{"compound": "Pb2Sn2HgS5", "space_group": "Cm", "system": "Cm order with 50% unlike pairs", "method": "SevenNet-0 (machine-learned potential)", "energy relative to the Cm order with 14% unlike pairs [meV/atom]": 0.627}